Computed values

PBE0-D3(BJ)//ωB97X-D3(BJ) run on gas-phase dissociative ionization e⁻ + iPrOH → CH3CHOH + CH3⁺ + 2 e⁻, parent molecule: isopropanol finished: thermodynamic threshold energy at 0 K = 13.50 eV